formula; symmetry; case; theory; remark; result
Co7Cu3; Amm2, #38; -; GGA-PBEsol; -; "D(E) averaged from about 0.4 eV below to about 0.4 eV above E_F 0.953 states/eV per atom; spin polarisation in the vicinity of the Fermi level -58.50 %; largest single-site spin moment (m_max) 1.580 Bohr magnetons"
Ba5V5O14; P-3m1, #164; Cr atom occupying a vanadium lattice site (Cr_V) (site 2 of 3), 1 out of 5; GGA-PBEsol; -; "D(E) averaged from about 0.4 eV below to about 0.4 eV above E_F 0.363 states/eV per atom; spin polarisation in the vicinity of the Fermi level 7.93 %; total spin magnetic moment of the cell 4.538 Bohr magnetons; largest single-site spin moment (m_max) 2.040 Bohr magnetons"
manganese selenide; R-3m, #166; neutral vacancy on the Mn sublattice (V_Mn) (7-fold site), supercell size: 24 atoms; MS1; "not the ground state; doubtful: the average over energy may be far from the value at the Fermi level itself, and can even change the other way"; D(E) averaged from about 0.4 eV below to about 0.4 eV above E_F 0.480 states/eV per atom
RuIr2Co; I-4m2, #119; Mn atom occupying an Ir lattice site (Mn_Ir) (site 1 of 2), 1 out of 16; r²SCAN; -; "D(E) averaged from about 0.4 eV below to about 0.4 eV above E_F 1.039 states/eV per atom; spin polarisation in the vicinity of the Fermi level -7.69 %; largest single-site spin moment (m_max) 2.980 Bohr magnetons"